Calculated properties

Ruddlesden-Popper Ba3Zr2O7, stress-free
functional: HSE06 on r2SCAN+rVV10 geometries
remark: not checked against measurements
energy relative to 2 perovskite BaZrO3 + 1 rock-salt BaO: -207.7 meV per formula unit

the reaction CH3CH2CHC* → CH2CH2CHC* + H* on Rh(211)
functional: harmonic transition-state theory on rev-vdW-DF2
remark: this method missed its lab check on barriers
log10 of the forward rate coefficient in s⁻¹ at 200 °C: 7.4
log10 of the forward rate coefficient in s⁻¹ at 300 °C: 8.3
log10 of the forward rate coefficient in s⁻¹ at 400 °C: 8.8
log10 of the reverse reaction rate per site in s⁻¹ at unit coverages and 300 °C: 7.2

In-P bond breaking by H2SO4(aq) in InP modeled as an In(OH)2(H2O)-PH2 cluster, 3 more waters included explicitly, 1 mol dm⁻³ etchant with its components already associated, metal first takes up the new ligand
functional: r2SCAN-D4/SMD//B3LYP-D4
remark: this method missed its lab check; the change with temperature is unreliable; the metal has fewer neighbors than in many solids, so may react far more easily than its film; the metal may hold too few waters; ωB97M-V's barriers on metals are below measured ones
log10 of the Eyring rate constant per bond (s⁻¹) at 80 °C and 1 M preassociated etchant: 2.9
log10 of the Eyring rate constant per bond (s⁻¹) at 160 °C and 1 M preassociated etchant: 5.0

near-interfacial V_O defect with one H atom added, a-Al2O3 on a-InGa3Zn2O8, 0.7 Å into the a-Al2O3 from interface 1
functional: r2SCAN meta-GGA
remark: one site in one model; a lower structure may be missing; the passivant doesn't stay bonded at the defect; binding against interstitial H probably comes from the glass's unlike sites, not an attraction; includes a wider rearrangement of the stack; not checked against measurements
Eb(H) referenced to H interstitial 4.1 Å inside a-Al2O3, bound > 0, EF = midgap of a-InGa3Zn2O8: 0.74 eV

wurtzite AlN in P63mc, Ni on Al's site, net spin 3 μB at charge 0 and 2 μB at charge -1
functional: HISS
remark: such barriers missed their lab check, and real ones can be far lower
classical barrier for hole capture at charge state -1 (configuration-coordinate diagram): 1.02 eV
hole capture barrier from Marcus theory (initial charge state -1): 0.85 eV

gas-phase dissociation TaCl4(NHtBu)⁻ → TaCl3(NHtBu) + Cl⁻
functional: ωB97M-V//ωB97X-D3(BJ)
remark: not checked against measurements
dissociation energy (T = 0 K): 2.36 eV

N_O in a-In2O3, O site, host d(O–In) = 2.12, 2.13, 2.26, 2.36 Å, EF = E_CBM, μ = ½E(N2) and ½E(O2)
functional: r2SCAN meta-GGA
remark: a learned potential made the glass; not checked against measurements, and a related check on crystals missed; a single hole may be bound too weakly; one site in one model
formation energy of the defect in the 0 charge state: 4.83 eV

isolated Ca⁰–Lu⁰ atom pair, lowest electronic state found, unrestricted calculation
functional: scalar-relativistic LDA
remark: unlike r2SCAN's
net number of unpaired spins at a separation of 0.4 Å: 1
net number of unpaired spins at a separation of 0.6 Å: 1
net number of unpaired spins at a separation of 0.7 Å: 1
net number of unpaired spins at a separation of 2.8 Å: 3

B-Ta2O5 in C2/c, interstitial Ti
functional: r2SCAN with HSE06 band edges
remark: a lower state may be missing
zero-phonon line (ZPL) for hole capture at q = +3: 3.43 eV
relaxation energy for hole capture in charge state +3: 0.95 eV
average phonon energy for hole capture in charge state +3: 71 meV
lower limit on the Huang–Rhys factor for hole capture by a center of charge +3: 13.3
classical hole capture barrier (q = +3): 1.63 eV
photoluminescence linewidth at 300 K for recombination of a valence-band hole with the defect in charge state +3: 0.65 eV

N on O's site in amorphous InGaZnO4 of low density (5.24 g/cm³), at an O site originally bonded to Ga at 1.81 Å, Ga at 1.86 Å, Zn at 2.00 Å
functional: r2SCAN meta-GGA
remark: a learned potential made the glass; not checked against measurements, and a related check on crystals missed; one site in one model; includes a lasting rearrangement of the glass; in a larger cell the conduction band may take its electrons
transition level ε(+/−) measured from the VBM: 0.80 eV

the second transition state in the aqueous cleavage of the Zn-O bond of Zn(OH)(H2O)2-OGa(OH)2(H2O) (a cluster model of an oxide of In, Ga, Zn or Sn, such as IGZO or ITO) by HF2⁻, 3 further explicit waters, etchant at 1 mol/L, a path on which the metal first binds the new group; at this point: Zn-F forms
functional: ωB97M-V/SMD//B3LYP-D4
Zn-O WBO (bond to leaving group): 0.17
central Zn atomic charge (IAO): 1.58 e
IAO charge on the leaving O: -0.98 e

[Ga(C2H8N2)(OH)(H2O)3]²⁺ complex in water, octahedral, singlet, ligand bound by 2 amine N; ligand, in any protonation state: ethylenediamine
functional: B3LYP-D4/C-PCM with 12 explicit outer waters
average Ga–N(amino) bond distance: 2.078 Å
⟨r(Ga–OOH)⟩: 1.920 Å
mean Ga–O(water) bond distance: 2.065 Å
number of H-bonds donated to outer-shell waters: 7
number of hydrogen bonds accepted from outer-sphere water molecules: 3

reaction TaCp(CO)2* → Ta(CO)2* + (Cp)* on Al-terminated Al3Ta(110)
functional: harmonic transition-state theory on rev-vdW-DF2
remark: this method missed its lab check on barriers; a much lower path may exist; DFT didn't follow the whole path
log10 of the forward rate coefficient in s⁻¹ at 200 °C: -5.0
log10 of the forward rate coefficient in s⁻¹ at 300 °C: -1.5
log10 of the forward rate coefficient in s⁻¹ at 400 °C: 1.0
log10 of the reverse reaction rate per site in s⁻¹ at unit coverages and 300 °C: 6.3

gas-phase ion-pair formation e⁻ + ZnMe(CH2Ph) → Zn(CH2Ph)⁺ + CH3⁻ + e⁻
functional: PBE0-D3(BJ)//ωB97X-D3(BJ)
remark: not checked against measurements
thermodynamic threshold (T = 0 K): 9.70 eV

β-PbF2(111), reaction Pb* + F* + Sn(acac)2(g) → Pb(acac)* + SnF(acac)(g) at a top Pb atom (originally bonded to 7 F), 1.35 nm² cell
functional: r2SCAN+rVV10
remark: not checked against measurements
energy of reaction for ligand uptake: -0.35 eV

gas-phase dissociation iPr-fmd⁻ → CH3CHNCHNCH(CH3)2⁻ + CH3, parent molecule: the neutral radical of the N,N'-diisopropylformamidinato ligand
functional: ωB97M-V//ωB97X-D3(BJ)
remark: not checked against measurements
dissociation energy (T = 0 K): 3.12 eV

OH-terminated α-Al2O3(0001) with 15.3 bridging OH nm⁻², band of the Al-O stretch of OH bonded to two Al (2 modes per cell) at the reacting site before the step O-H* + O-MoF5* → (O)2MoF4* + HF (earlier: MoF6 binds at O-H and loses F as HF), 1.4 nm² surface cell
functional: r2SCAN+rVV10
remark: such values missed their lab check in r2SCAN+rVV10; less sure, as it couples to atoms that were held
harmonic wavenumber of the lowest mode in the band: 694 cm^-1
max. harmonic freq. in the band: 706 cm^-1
harmonic infrared absorption frequency for surface-normal polarisation: 696 cm^-1
harmonic wavenumber for an electric field parallel to the surface: 702 cm^-1

otherwise clean Si(001)-2×1, reaction CH2CH(CH3)2* → H* + CH2C(CH3)2(g) (β-hydride elimination; the group's β H atom goes to a surface Si atom that is two bonds from its site) at the two atoms of one dimer (Si-CH2CH(CH3)2 and Si-H), 2.36 nm² cell
functional: r2SCAN+rVV10
remark: a state with two lone dangling bonds may have a lower, spin-polarized form
H-Si bond length of the newly formed bond in the product: 1.49 Å

Pd2SrP2 in I4/mmm, structure optimized with r2SCAN
functional: r2SCAN+SOC + Boltzmann transport with a constant mean free path
remark: not checked against measurements
orbital contribution to the transverse MR ratio (3-axis avg., B·λ = 100 T·nm): 0.25 %
orbital contribution to the transverse MR ratio (3-axis avg., B·λ = 1000 T·nm): 14 %
three-axis-averaged longitudinal orbital magnetoresistance at Bλ = 100 T·nm: 0.18 %
three-axis-averaged longitudinal orbital magnetoresistance at Bλ = 1000 T·nm: 11 %

sphalerite-structure GaN:(Zn,Si) with 25 at.% Zn and 25 at.% Si relative to all cations, fully relaxed, single Ga24Zn12Si12N48 SQS
functional: DFT-LDA
remark: the same calculation in HSE06 missed its lab check
theoretical VBM–CBM gap (counting any defect levels): 1.52 eV

HfRuP in P-62m, averaged over orientations, single crystal with fully diffuse surfaces
functional: RPBE + a Boltzmann size-effect model
remark: not checked against measurements; its bulk resistivity comes from a calculation that missed its lab check; the phonons aren't converged; the lattice has imaginary phonons at 295 K in one or more functionals; the mean free path is too short for Boltzmann transport to be reliable
electrical resistivity as a 5 nm thin film at 295 K: 529 μΩ-cm
electrical resistivity as a 10 nm thin film at 295 K: 514 μΩ-cm
electrical resistivity as a 20 nm thin film at 295 K: 506 μΩ-cm
electrical resistivity as a 50 nm thin film at 295 K: 502 μΩ-cm

isolated Ge⁰–Au⁰ atom pair, lowest electronic state found, classical scattering, repulsive part of the potential, vs. center-of-mass energy
functional: scalar-relativistic MP2
remark: not checked against measurements
transport cross-section σtr at E = 100 eV: 4.73 Å²
transport cross-section σtr at E = 300 eV: 3.12 Å²

4H-carborundum, pair made of Ga on the Si site and a C interstitial, 4H polytype, charge +1, Cs symmetry, local vibrational mode: the only one, mainly a stretch of C-C
functional: r2SCAN meta-GGA
harmonic vibrational frequency shift on substituting ¹³C for the defect's ¹²C: -36.6 cm^-1
¹²C→¹³C isotope shift of the harmonic frequency for one C atom 1.25 Å from the defect's C: -35.1 cm^-1

C in place of N at the 180° domain wall on (10-10) in wurtzite AlN, the zigzag inversion boundary IDB*, charge -1, one defect per 93 Å² of wall
functional: HSE06 on r2SCAN+rVV10 geometries
remark: not checked against measurements; uncorrected for its images' field, which can attract the wall
defect–wall interaction energy, with attraction counted as positive: 0.031 eV
magnitude of ΔE between the domains on either side of the wall: 0.000 eV